Compound	Symmetry	Functional	Remark	Mixing energy relative to InSe2 and InS2 in the C2/m structure [meV/atom]
InSeS	Cm	DFT-LDA	doubtful: it includes the strain energy of another functional's geometry	14.52